Computed values

According to r2SCAN, tetragonal La₄PbTe₃ (space group I4/mmm) has a crystallographic density Dx of 6.81 g/cm3, a ΔE vs. competing phases of -8 meV per atom, an E_coh per atom of 4.81 eV/atom and a total density of states (TDOS) at EF of 0.46 per eV per atom.
At the r2SCAN level, CaMgCu10 (space group Pmmm) shows a G-modulus of 48 GPa and an E-modulus of 125 GPa.
According to r2SCAN, triclinic tetrasodium orthosilicate (Na₄SiO₄) (space group P1̄) has a compression modulus of 65 GPa.
At the r2SCAN level, the (100) surface of cubic CdMn₄Se₈ (space group F4̄3m) shows a workfunction of 5.36 eV.